DFT results

Formula; Space group; Theory; Energy separation of the spin-split valence bands [meV]; Valence-band spin-splitting strength αv [eV Å]; Energy separation of the spin-split conduction bands [meV]; CB spin-splitting coefficient α [eV Å]
RuBi4Cl2; I4/m; r²SCAN with spin–orbit coupling; 0.00; 0.00; 0.00; 0.00